{"formula": "orthorhombic titanium monosilicide (TiSi)", "sg": "Pnma", "case": "interstitial rhodium (Rh_{i}) diffusion, axes b < c < a", "xc": "r2SCAN", "QTAIM charge of Rh in the ground-state configuration [e]": -1.52, "magnetic moment of Rh in the lowest-energy state [Bohr magnetons]": 0, "relaxation volume Ω_rel of the lowest-energy state [Å^3]": 22.6, "d_min(Rh-Si) in the lowest-energy configuration [Å]": 2.33, "d_min(Rh-Ti) in the lowest-energy configuration [Å]": 2.34}
{"formula": "bare Rh(111)", "case": "surface Rh atom (bonded to 9 Rh, and to Ru of the adsorbate; level with the adsorbate-free surface's top heavy atom; one of 3 alike) beside intact adsorbed RuCp2, coverage 1.01 per nm²", "xc": "r2SCAN on r2SCAN+rVV10 geometries", "remark": "partly dissociated, with a bond stretched by over 18%; at best metastable, as a reacted form is lower", "atoms-in-molecules (AIM) charge on Rh in the ground state [e]": -0.07, "Bader charge on Rh in the core-hole state, including the charge of the hole [e]": -0.19, "spread of initial-state Rh 3d5/2 binding-energy shifts over like sites (maximum minus minimum) [eV]": 0.29}
{"formula": "an extra Rh atom in amorphous Al2SiO5", "case": "charge +3, mean over cells' lowest sites", "xc": "r2SCAN", "remark": "a learned potential made the glass", "q_Bader(Rh) [e]": 1.36, "total magnetic moment [Bohr magnetons]": 0.0}
{"formula": "an extra Rh atom in hydrogenated amorphous silicon carbonitride (SiCN:H) with 21% H", "case": "charge 0, mean over cells", "xc": "r2SCAN", "remark": "the glass is a bond-switching model; the guest binds to a flaw of the glass in some cells", "Bader net charge q_B of Rh at the initial site of the migration path [e]": -0.51, "net spin moment at the start of migration [Bohr magnetons]": 1, "nearest-neighbour distance of Rh in the initial state of migration [Å]": 1.65, "network deformation energy of the glass in the initial configuration of the diffusion hop [eV]": 1.66}
{"formula": "rhodium interstitial in amorphous TiSi2O6", "case": "charge +2, mean over cells' lowest sites", "xc": "r2SCAN", "remark": "a learned potential made the glass", "q_Bader(Rh) [e]": 1.12, "total magnetic moment [Bohr magnetons]": 1}
{"formula": "rhodium interstitial in amorphous Na2Si2O5", "case": "charge +1, mean over cells", "xc": "r2SCAN", "remark": "a learned potential made the glass", "Bader net charge q_B of Rh at the initial site of the migration path [e]": 0.46, "net spin moment at the start of migration [Bohr magnetons]": 0.0, "nearest-neighbour distance of Rh in the initial state of migration [Å]": 2.04, "network deformation energy of the glass in the initial configuration of the diffusion hop [eV]": 2.56}